Simulation summary

compound, system, theory, remark, result
4H-SiC, "fluorine–magnesium defect pair (F_C–Mg_Si), 4H polytype, charge 0, spin 1/2, on the hexagonal site of C and the quasi-cubic site of Si, about C1 symmetry, nucleus: C with 4 Si at 1.85 to 1.90 Å, 1.85 Å from the atom with the most spin", hybrid DFT (HSE06), this charge is never the stable one, isotropic ¹³C hyperfine coupling a 13.5 MHz; axial ¹³C hyperfine coupling b (A∥ = a + 2b) 4.77 MHz; net spin on the atom (in its Voronoi cell) 0.050 electrons; net s spin on the atom (in its PAW sphere) 0.002 electrons; net p spin on the atom (in its PAW sphere) 0.018 electrons
amorphous In-Ga-Zn oxide (In:Ga:Zn = 2:1:2), "Zn atom (neighbours O at 1.94, 1.97, 1.98 and 2.00 Å; nearest metal Ga at 3.00 Å; 2.6 Å from the defect) at interstitial H (charge +1; as a hydroxyl; nearest metals Ga at 2.5 Å, Ga at 2.5 Å, Zn at 2.6 Å, In at 2.7 Å and In at 2.7 Å)", r²SCAN ΔSCF, "not checked against measurements; a learned potential made the glass; includes a lasting rearrangement of the glass; without the cell's charged background, about 0.2 eV higher per unit of positive charge", core-level Zn 2p binding-energy shift (relative to its element's mean in the defect-free film) -0.08 eV